Calculated properties

Formula	Case	Functional	Remark	Quadrupole coupling C_Q of ¹⁷O [MHz]
amorphous InGaZnO4 generated with a cooling rate of 3 K/ps	O atom (bonded to 1 In and 2 Ga; 3.22 Å from the defect) at an O vacancy (charge 0; the missing O was bonded to 3 In; nearest metals In at 1.9 Å, In at 2.0 Å, In at 2.1 Å, Zn at 2.9 Å and Ga at 3.4 Å)	LAK on r2SCAN geometries	such values missed their lab check; a learned potential made the glass	5.03